Cu2PdH2 (I4/mmm); PET-MAD-S 1.6 (machine-learned potential); elastic stiffness coefficient c$_{44}$: 47.14 GPa; ν (Hill average): 0.375; longitudinal wave velocity of the polycrystalline aggregate: 4.556 km s⁻¹; S-wave velocity of the polycrystalline material: 2.036 km s⁻¹; θ$_D$^el: 332.6 K
InP (indium phosphide), uniaxial strain ∥ [111]: -1%; LDA; elastic strain energy: 0.859 meV atom⁻¹; tension-positive uniaxial stress: -1.103 GPa